DFT results

YAgCu (I4mm) by DFT (PBEsol) → Debye temperature derived from elastic moduli 254.9 K
Sc3AlO (Pmmm) by DFT (PBEsol) → Debye temperature derived from elastic moduli 494.5 K
La2AgSi (P2_1/m) by DFT (PBEsol) → Debye temperature derived from elastic moduli 194.0 K
CaZn2AlSi (Imm2) by DFT (PBEsol) → Debye temperature derived from elastic moduli 456.5 K
YbAgIn2 (Cmcm) by DFT (PBEsol) → Debye temperature derived from elastic moduli 216.7 K
Sr5Ga2 (C2/c) by DFT (PBEsol) → Debye temperature derived from elastic moduli 155.7 K
ZrFeOs2B2 (Cmmm) by MACE-MPA-0 (machine-learned potential) → Debye temperature derived from elastic moduli 439.1 K
ScRu2CP (Cmcm) by PET-OMat-S (machine-learned potential) → Debye temperature derived from elastic moduli 406.2 K
Hf2TiNi2 (Immm) by DFT (PBEsol) → Debye temperature derived from elastic moduli 243.3 K
Cs2K2Ta3BiO12 (Fmmm) by MACE-MPA-0 (machine-learned potential) → Debye temperature derived from elastic moduli 474.2 K
Ra4TeSH4 (Cmmm) by hybrid DFT (HSE06) → Debye temperature derived from elastic moduli 157.9 K
Nb2Au (Fmmm) by DFT (r2SCAN) → Debye temperature derived from elastic moduli 265.8 K
Hf2Ir2CoNiAlGa (I2_12_12_1) by MACE-MPA-0 (machine-learned potential) (remark: doubtful: it relaxed to a cell whose proportions differ from the given one's by over 8%) → Debye temperature derived from elastic moduli 235.6 K
Lu2Rh5B4 (Fmmm) by PET-OMAD-S (machine-learned potential) → Debye temperature derived from elastic moduli 378.6 K
SrCaScAgTe4 (P2/m) by PET-OMAD-S (machine-learned potential) → Debye temperature derived from elastic moduli 213.2 K
V2MnSn5Si (C2) by PET-OMat-S (machine-learned potential) (remark: doubtful: it relaxed to a cell whose proportions differ from the given one's by over 8%) → Debye temperature derived from elastic moduli 198.6 K
Y3Pt2Si3 (Cmcm) by DFT (PBEsol) → Debye temperature derived from elastic moduli 363.4 K
CuRe2Co3Si3 (Amm2) by MACE-MPA-0 (machine-learned potential) (remark: doubtful: it relaxed to a cell whose proportions differ from the given one's by over 8%) → Debye temperature derived from elastic moduli 392.1 K
Ge2HfTiO6 (R3m) by DFT (PBEsol) → Debye temperature derived from elastic moduli 392.5 K
PdFeCu3Ni2 (P1) by EAM (force field) → Debye temperature derived from elastic moduli 321.8 K
Sc3ZnC (Cmcm) by DFT (PBEsol) → Debye temperature derived from elastic moduli 409.4 K
Mg2SeTe (R-3m) by PBEsol+D4 → Debye temperature derived from elastic moduli 338.6 K
CaMgC3 (Pmn2_1) by PET-MAD-S 1.6 (machine-learned potential) → Debye temperature derived from elastic moduli 521.1 K
BaMgAl2 (C2/m) by DFT (r2SCAN) → Debye temperature derived from elastic moduli 279.4 K